Simulation summary

Calculations on the (001) surface of TaNbB (space group Cmcm) with r2SCAN+rVV10 yield a work function Φ of 3.76 eV.

With PBEsol, we obtain for HfGeO$_4$ (space group I4$_1$/a) a modulus of rigidity of 96 GPa and an elastic modulus (E) of 253 GPa.

Calculations on NiMnFeS$_4$ (space group Imma) (element: S) with r2SCAN, initial state alone yield a mean S 2p3/2 core-electron binding energy (CEBE) neglecting final-state effects of 161.18 eV and a largest initial-state S 2p3/2 core-level shift between any two sites of 0.12 eV.

Calculations on TlPt$_2$S$_3$ (space group P-3m1) with HSE06 yield an atomic volume of 22.9 Å³ per atom.

With strained cells' stresses (r2SCAN+rVV10), we obtain for InSe$_3$ (space group P1) an input longitudinal modulus for the AMSET calculation of 33 GPa.

With HSE06, we obtain for GeW$_2$O$_8$ (space group P2/c) a calculated E$_{gap}$ of 4.24 eV.

With r2SCAN, we obtain for a (101)-oriented surface of AgZn$_2$GaSe$_4$ (space group I-42m) a γ$_{surf}$ of 0.45 J/m².

With strained cells' levels (r2SCAN, without spin-orbit coupling), we obtain for gamma-In2Se3 (space group P61) a conduction-band deformation potential of 2.0 eV.

Calculations on a (101)-oriented surface of ZrMoSi (space group Pnma) with r2SCAN yield a work function Φ of 3.66 eV.

With r2SCAN+U, we obtain for NiV$_2$O$_6$ (space group P2$_1$/c) a heat of formation of -2.08 eV per atom.

With r2SCAN, we obtain for ordered Mg$_{0.8}$Zn$_{0.2}$S (space group R3m) an electronic contribution to the dielectric constant from r2SCAN of 4.07.

With r2SCANh, we obtain for CaW$_2$O$_6$ (space group Cmcm) (spin-unpolarized) a calculated E$_{gap}$ of 0.00 eV.

With r2SCAN, we obtain for Bi$_4$Nb$_2$O$_{11}$ (space group P-1) a magnetic moment per atom of 0.00 μ_B/atom.

Calculations on LiMgIn (space group P3m1) with r2SCAN, from the optical spectrum yield an intraband plasma frequency of 5.88 eV.

Calculations on TmNiGe (space group Pnma) with r2SCAN yield a r2SCAN electron-phonon resistivity at 300 K in the lowest-resistivity direction of 24.10 μΩ-cm.

With r2SCAN, we obtain for Hg3BeSe4 (space group P-43m) an atomic volume of 25.9 Å³ per atom.

With r2SCAN, we obtain for LiAlGeTe$_4$ (space group I-4) an atomic volume of 32.9 Å³ per atom.

Calculations on ordered In$_{0.5}$Ga$_{0.5}$Bi (space group I-42d) with r2SCAN+rVV10 yield a heat of formation of -0.01 eV per atom.

With r2SCAN+DMFT at 600 K with no U on the anions and a fixed double counting, we obtain for CaNiN (space group P42/mmc) (double counting: fixed, bands: r2scan, kelvin: 600, wavelength: 633) a paramagnetic gap from the DMFT optics calculation of 0.0 eV, a reflectivity at 633 nm (DMFT) of 31 %, an α$_{DMFT}$(λ = 633 nm) of 24.4 per μm, a DMFT optical spectral weight below 0.5 eV relative to band theory of 81 %, a solar absorptance α$_s$ of the smooth metallic surface (DMFT) of 59 % and a visible light transmittance of a 10 nm metal film (DMFT) of 61.7 %.

Calculations on CsFeF$_3$ (space group C2/c) with r2SCAN+U yield a maximum magnetic moment on an individual atom of 3.46 μ_B, a volume magnetization μ$_{0M}$ of 0.19 T and an energy of the lowest non-ferromagnetic order relative to the ferromagnetic state of -18 meV per magnetic atom. Experimentally, CsFeF3 (6H, P63/mmc) has a saturation moment per atom of 0.28 μB.

Calculations on YZrN$_2$ (space group R-3m) with r2SCAN yield a calculated E$_{gap}$ of 0.00 eV.

With r2SCAN+rVV10, we obtain for the (110) surface of Ti3O3N2 (space group Cmcm) a VBM depth below vacuum of 6.30 eV.

Calculations on orthorhombic TbFe4Si2 (space group Pnnm) (spin-unpolarized) with r2SCAN yield a heat of formation of -0.10 eV per atom.

With Boltzmann equation in the hybrid HSE06, we obtain for alpha-Cu(IO$_3$)$_2$ (remark: without scattering by spins) a κ$_L$ anisotropy (max/min) at 300 K from the HSE06 phonon BTE of 1.87, a κ$_L$ along the lowest-κ direction at 300 K (HSE06, BTE) of 0.95 W/m·K and a directionally averaged HSE06 κ$_L$ at 300 K of 1.28 W/m·K.